- Si-Ge bond oxidation by H$_{2}$O$_{2}$ + F⁻ (aqueous, SiGe cluster model SiH$_{2}$(GeH$_{3}$)-GeH$_{3}$), +3 explicit H2O, [preassociated etchant] = 1 M, stepwise oxidation: ωB97M-V/C-PCM//B3LYP-D4 (remark: this method missed its lab check; the change with temperature is unreliable; ωB97M-V's barriers for Ge and SiGe are far above those from measured etch rates) log10 of the pseudo-first-order Eyring rate constant per bond in s⁻¹ at 80 °C and 1 mol/L preassociated etchant -2.8
- TaO(OH)$_{2}$-OTaO(OH)$_{2}$ + NH$_{2}$OH(aq) (Ta–O cleavage, attack via the etchant's O, Ta$_{2}$O$_{5}$ cluster model), 3 additional explicit H₂O, etchant at 1 mol L⁻¹, path starting with binding of the new group at the metal center: PBE0-D3(BJ)/SMD//B3LYP-D4 (remark: this method missed its lab check; the change with temperature is unreliable; the metal has fewer neighbors than in many solids, so may react far more easily than its film; the metal may hold too few waters; ωB97M-V's barriers on metals are below measured ones; forms with a further bridge, which can be much lower, were left out) log10(k$_{Eyring}$/s⁻¹) per bond at 80 °C with 1 mol/L etchant 6.1
- the aqueous cleavage of the Si-Br bond of Si(SiH3)3-Br (a cluster model of silicon after a halogen's etch) by F⁻, 3 further explicit waters, etchant at 1 mol/L, associative path: DLPNO-CCSD(T)/CBS//B3LYP-D4 plus ωB97M-V/SMD solvation (remark: this method missed its lab check; the change with temperature is unreliable; rough, as its top isn't a saddle) log10(k$_{Eyring}$/s⁻¹) per bond at 80 °C with 1 mol/L etchant 2.3
- aqueous-phase Si–C scission by F⁻ in the Si(OH)F$_{2}$-CH$_{2}$SiH$_{3}$ cluster model of SiC or SiCO, 3 extra explicit H2O, [etchant] = 1 M, associative pathway: r2SCAN-D4/SMD//B3LYP-D4 (remark: this method missed its lab check; the change with temperature is unreliable) log10(k$_{Eyring}$/s⁻¹) per bond at 80 °C with 1 mol/L etchant -6.9
- the aqueous cleavage of the Si-N bond of Si(NHSiH3)2(OH)-NHSiH3 (a cluster model of silicon nitride) by HF2⁻, 3 further explicit waters, etchant at 1 mol/L, associative path: r2SCAN-D4/SMD//B3LYP-D4 (remark: this method missed its lab check; the change with temperature is unreliable; ωB97M-V's Si-N barriers are far below those from measured etch rates) log10(k$_{Eyring}$/s⁻¹) per bond at 80 °C with 1 mol/L etchant 4.2
- reaction of SiH$_{3}$-NHSiH$_{3}$ (H-rich nitride or polysilazane model cluster) with liquid water to break the Si–N bond, in neat water with 3 additional explicit waters, associative route: r2SCAN-D4/SMD//B3LYP-D4 (remark: this method missed its lab check; the change with temperature is unreliable; ωB97M-V's Si-N barriers are far below those from measured etch rates) base-10 logarithm of the per-bond Eyring rate (s⁻¹) in neat water at 80 °C -1.2, base-10 logarithm of the per-bond Eyring rate (s⁻¹) in neat water at 160 °C 0.0
- H$_{2}$SO$_{4}$-aided reaction of Si(NH$_{2}$)$_{3}$-NH$_{2}$ (SiN cluster model) with liquid water to break the Si-N bond, associative mechanism, 3 additional explicit waters, preformed etchant complex at 1 mol/L: PBE0-D3(BJ)/SMD//B3LYP-D4 (remark: this method missed its lab check; the change with temperature is unreliable; ωB97M-V's Si-N barriers are far below those from measured etch rates) log10 of the pseudo-first-order Eyring rate constant per bond in s⁻¹ at 80 °C and 1 mol/L preassociated etchant 6.2, log10 of the pseudo-first-order Eyring rate constant per bond in s⁻¹ at 160 °C and 1 mol/L preassociated etchant 7.6
- aqueous cleavage of the Ti-N bond of Ti(OH)3-NHTi(OH)3 (a cluster model of the oxidised surface of a nitride of Ti) by NH2OH (by its O), 3 additional explicit H₂O, etchant at 1 mol L⁻¹, path starting with binding of the new group at the metal center: r2SCAN-D4/SMD//B3LYP-D4 (remark: this method missed its lab check; the change with temperature is unreliable; rough, as its top isn't a saddle; the metal has fewer neighbors than in many solids, so may react far more easily than its film; the metal may hold too few waters; ωB97M-V's barriers on metals are below measured ones; forms with a further bridge, which can be much lower, were left out) log10(k$_{Eyring}$/s⁻¹) per bond at 80 °C with 1 mol/L etchant 8.2
- aqueous cleavage of the Si-Si bond of Si(OSiH3)2(SiH3)-SiH3 (a cluster model of silicon under its native oxide) by F⁻, 3 extra explicit H2O, [etchant] = 1 M, associative pathway: LC-ωPBE-D3(BJ)/SMD//B3LYP-D4 (remark: this method missed its lab check; the change with temperature is unreliable; rough, as its top isn't a saddle) log10(k$_{Eyring}$/s⁻¹) per bond at 80 °C with 1 mol/L etchant 0.0
- OH⁻ attack on SiH$_{2}$(GeH$_{3}$)–H (molecular model of SiGe) in water with rupture of the Si–H bond, 3 extra explicit H2O, [etchant] = 1 M, associative pathway: LC-ωPBE-D3(BJ)/SMD//B3LYP-D4 (remark: this method missed its lab check; the change with temperature is unreliable) log10(k$_{Eyring}$/s⁻¹) per bond at 80 °C with 1 mol/L etchant 0.3
- Si–Ge scission by 2 HF(aq) in the SiH$_{2}$(GeH$_{3}$)-GeH$_{3}$ cluster representing SiGe, with 3 extra waters treated explicitly, 1 mol L⁻¹ preassembled etchant, direct pathway involving no adduct: ωB97M-V/C-PCM//B3LYP-D4 (remark: this method missed its lab check; the change with temperature is unreliable; ωB97M-V's barriers for Ge and SiGe are far above those from measured etch rates) log10 of the pseudo-first-order Eyring rate constant per bond in s⁻¹ at 80 °C and 1 mol/L preassociated etchant -6.6
- the aqueous cleavage of the Si-Si bond of Si(SiH3)2(OH)-SiH3 (a cluster model of silicon) by HF, 3 further explicit waters, etchant at 1 mol/L, associative path: DLPNO-CCSD(T)/CBS//B3LYP-D4 plus ωB97M-V/SMD solvation (remark: this method missed its lab check; the change with temperature is unreliable) log10(k$_{Eyring}$/s⁻¹) per bond at 80 °C with 1 mol/L etchant -4.2
- the aqueous cleavage of the Si-O bond of Si(OH)2-O in the ring Si(OH)2O(Si(OH)2O)3 (a cluster model of SiO2) by HF with H3O⁺, 3 further explicit waters, etchant at 1 mol/L, its parts already together, associative path: LC-ωPBE-D3(BJ)/SMD//B3LYP-D4 (remark: this method missed its lab check; the change with temperature is unreliable) log10 of the pseudo-first-order Eyring rate constant per bond in s⁻¹ at 80 °C and 1 mol/L preassociated etchant 3.9
- the aqueous oxidation of the Si-Si bond of Si(SiH3)(SnH3)(OH)-SiH3 (a cluster model of SiGeSn) by peracetic acid, 3 further explicit waters, etchant at 1 mol/L, multistep oxidation: LC-ωPBE-D3(BJ)/SMD//B3LYP-D4 (remark: this method missed its lab check; the change with temperature is unreliable) log10(k$_{Eyring}$/s⁻¹) per bond at 80 °C with 1 mol/L etchant -4.5
- Ge–Si scission by 2 HF(aq) in the Ge(SiH$_{3}$)(OH)$_{2}$-SiH$_{3}$ cluster representing SiGe, with 3 extra waters treated explicitly, 1 mol L⁻¹ preassembled etchant, direct pathway involving no adduct: LC-ωPBE-D3(BJ)/SMD//B3LYP-D4 (remark: this method missed its lab check; the change with temperature is unreliable; ωB97M-V's barriers for Ge and SiGe are far above those from measured etch rates) log10 of the pseudo-first-order Eyring rate constant per bond in s⁻¹ at 80 °C and 1 mol/L preassociated etchant -13.4
- breaking of the Si-N bond by OH⁻(aq) in SiN_x modeled as the cluster Si(NH$_{2}$)$_{2}$F-NHSiH$_{3}$, no further explicit waters, etchant at 1 mol/L, associative path: LC-ωPBE-D3(BJ)/SMD//B3LYP-D4 (remark: this method missed its lab check; the change with temperature is unreliable; with so few waters the separated reactants lie too high, so the etchant seems too reactive; ωB97M-V's Si-N barriers are far below those from measured etch rates) log10(k$_{Eyring}$/s⁻¹) per bond at 80 °C with 1 mol/L etchant 1.4